Simulation summary

With r²SCAN+rVV10, we obtain for DyAg(C2O4)(SO4)·H2O in C2/m, #12 a mean Bader basin volume (Ag) of 19.5 Å³, a mean Bader basin volume (Dy) of 12.9 Å³, a mean Bader basin volume (H) of 1.7 Å³, a mean Bader basin volume (C) of 4.6 Å³, a mean Bader basin volume (S) of 3.5 Å³ and a mean Bader basin volume (O) of 15.2 Å³.
With r²SCAN+rVV10, we obtain for C8H12N2NiO4S in Pmc21, #26 a log moment slope with log volume of 0.00 and a hydrostatic bulk modulus of 38.5 GPa.
With r2SCAN meta-GGA, we obtain for calcium triphosphide in C2/m, #12 an energy above hull of 34 meV/atom, a cohesive energy of 3.78 eV/atom and a density of 2.69 g/cm³.
With r²SCAN+rVV10, we obtain for Ba4SiTeI2 in P2/m a field gradient Vzz (Si) of 1.04 ×10²¹ V/m², a field gradient's asymmetry (Si) of 0.05, a field gradient Vzz (Te) of 3.93 ×10²¹ V/m² and a field gradient's asymmetry (Te) of 0.79.